Simulation summary

[DFT (LDA)] Ta2Ge in Pnma, (100) facet, 6.8 Å slab: work function Φ = 3.3 eV
[DFT (LDA)] ZrTaO4 in P2_1/c, (001) facet, 7.9 Å slab: work function Φ = 3.7 eV
[DFT (LDA)] ScTeSe4 in C2/m, free-standing 2D crystal, 3-layer stack (remark: doubtful: the cells may differ in a second way, such as a distortion that only some of them made, so their differences needn't come from the stated change): work function Φ = 6.0 eV
[DFT-HSE06] Co3AuSn2 in P-3m1, (10-10) facet, 14.9 Å slab: work function Φ = 4.3 eV
[WC] InGaBi2, (110) slab, slab thickness of about 13 Å, indexed in the ordered cell, Bi atoms nearest the surface replaced with P: work function Φ = 4.2 eV
[DFT-HSE06] Hf2RhZn, (110) slab, ~9 Å thick, outermost Rh replaced by Au: work function Φ = 4.5 eV
[v2-sregTM] Ir2PdGa3 in P4/mmm, (110) facet, 6.2 Å slab: work function Φ = 4.8 eV
[DFT-PBEsol] Mg3La3PdIn2 in P-62m, (10-10) facet, 19.8 Å slab: work function Φ = 3.1 eV
[DFT-PBEsol] Sc3Ga2N5, (001) slab, ~8 Å slab cut parallel to {110} of the cubic parent structure, with P occupying the outermost N sites (remark: doubtful): work function Φ = 4.5 eV
[DFT (LDA)] TiPSe, (001) film, about 12 Å thick (on the ordered crystal's own axes), with Te for the outermost Se: work function Φ = 5.0 eV
[vdW-DF-C09] CaPd2Sn in P6_3/mmc, (10-10) facet, 11.8 Å slab: work function Φ = 3.3 eV
[vdW-DF3-opt2] Ca3AgIn2 in P4/mmm, (110) facet, 10.5 Å slab: work function Φ = 3.3 eV
[rev-vdW-DF2] IrPt2Sn4 in R-3m, (10-11) facet, 10.9 Å slab: work function Φ = 4.4 eV
[SCAN+rVV10] Pd2Au2Ag3 in C2/m, (110) facet, 11.0 Å slab: work function Φ = 4.9 eV
[DFT-r2SCAN] Ca2In3 in Fdd2, (100) surface, 8.1 Å film: work function Φ = 3.4 eV
[DFT-PBEsol] Nb5V in C2/m, (110) surface, 6.1 Å film: work function Φ = 3.6 eV